Computed values

* amorphous SiO2 with 4.1 OH/nm², reaction O-[C4H12NSi]* + HfCpCl3 → O-Hf(C5H5)Cl2* + [C4H12NSi]Cl (HfCpCl3 = trichloro(cyclopentadienyl)hafnium) at a full inhibitor layer of bis(dimethylamino)dimethylsilane (bound by SiMe2(NMe2)2 + H* → SiC4H12N* + C2H7N; 2.1 per nm²), in-plane cell area 1.45 nm²: ωB97M-V//r²SCAN+rVV10 (remark: not checked against measurements; one patch of a glass that a learned potential made; the slab has a lower form) transition-state level, with the zero of energy at the separated reactants 1.21 eV, barrier height measured from the adsorbed state 2.08 eV, reaction energy to the adsorbed products, relative to the separated reactants 0.57 eV, reaction energy including product desorption, relative to the separated reactants 0.14 eV